Computed values

tetragonal CdGeS2 (space group P4/mmm), in the MgGeS2 lattice by GAM => density of states within about 0.2 eV of the Fermi level 0.042 states/eV per atom, shear modulus (Hill average) 42.23 GPa, Young's modulus (Hill average) 108.2 GPa, elastic constant C11 136.8 GPa, elastic constant C12 66.77 GPa, elastic constant C13 42.85 GPa
rhombohedral InBiS2 (space group R-3m) by r²SCAN => density of states within about 0.2 eV of the Fermi level 0.132 states/eV per atom
orthorhombic ZrPt2 (space group Immm) by GGA-PBEsol => density of states within about 0.2 eV of the Fermi level 0.604 states/eV per atom, mean Fermi velocity 3.752 10⁵ m/s, shear modulus (Hill average) 46.74 GPa, Young's modulus (Hill average) 130.4 GPa, Poisson's ratio (Hill average) 0.395
antiperovskite Ni3GaC by GGA-PBEsol => density of states within about 0.2 eV of the Fermi level 0.446 states/eV per atom, shear modulus (Hill average) 71.97 GPa, Young's modulus (Hill average) 194.9 GPa, elastic constant C11 399.5 GPa, elastic constant C12 134.2 GPa, elastic constant C44 46.59 GPa
trigonal CoNiCuAl2 (space group P3m1) by GGA-PBEsol => density of states within about 0.2 eV of the Fermi level 0.571 states/eV per atom
orthorhombic TiNb3Ga4 (space group Pmm2) by BEEF-vdW => density of states within about 0.2 eV of the Fermi level 0.416 states/eV per atom
orthorhombic NiPtCuAl3 (space group Pmm2) by HSE => density of states within about 0.2 eV of the Fermi level 0.272 states/eV per atom
tetragonal Sr2FeIr4Ge3 (space group P-4m2), -1.5% [110] uniaxial strain by MGGAC => density of states within about 0.2 eV of the Fermi level 0.479 states/eV per atom, spin polarisation near the Fermi level -29.09 %, largest spin moment on one atom 3.260 μB
CaSb2RuO6 (space group R3), -4.5% uniaxial strain along [0001] by GGA-PBEsol => density of states within about 0.2 eV of the Fermi level 0.445 states/eV per atom, spin polarisation near the Fermi level -81.57 %, largest spin moment on one atom 1.079 μB, energy relative to the unstrained cell 4.180 meV/atom, uniaxial stress, positive in tension -2.189 GPa
hexagonal DyFe3B2 (space group P6/mmm), applied [11-20]–[0001] shear of +4.5% by r²SCAN => density of states within about 0.2 eV of the Fermi level 0.927 states/eV per atom, spin polarisation near the Fermi level -73.08 %, largest spin moment on one atom 4.630 μB
CuRhNi2Al2 (space group Amm2) by r2SCAN+rVV10 => density of states within about 0.2 eV of the Fermi level 0.458 states/eV per atom
NiAs-type zirconium monotelluride by DFT-LDA => density of states within about 0.2 eV of the Fermi level 0.350 states/eV per atom
monoclinic La2Cu2Au3 (space group C2/m), at 1 gigapascals by WC => density of states within about 0.2 eV of the Fermi level 0.599 states/eV per atom
tetragonal Fe2Rh4InGa (space group P4/mmm) by MGGAC => density of states within about 0.2 eV of the Fermi level 0.375 states/eV per atom, spin polarisation near the Fermi level -39.48 %, largest spin moment on one atom 3.412 μB
β-zirconium monosilicide (space group Cmcm), +1.5% [100] uniaxial strain by SCAN => density of states within about 0.2 eV of the Fermi level 0.256 states/eV per atom, mean Fermi velocity 4.926 10⁵ m/s
CsCl-type RhIn by MS-B86bl => density of states within about 0.2 eV of the Fermi level 0.603 states/eV per atom, mean Fermi velocity 3.706 10⁵ m/s